Formula & Case & Method & Remark & ¹⁷O C_Q [MHz] \\
\hline
glassy InGaZnO₄ & O atom (bonded to 2 In and 1 Ga; to 2 In, 1 Ga and 1 Zn without the defect; 2.73 Å from the defect) at an O vacancy (charge +2; the missing O was bonded to 2 In, 1 Ga and 1 Zn; nearest metals In at 2.3 Å, Zn at 2.4 Å, In at 2.5 Å, Ga at 2.8 Å and Zn at 3.3 Å) & LAK on r2SCAN geometries & such values missed their lab check; a learned potential made the glass & 2.70 \\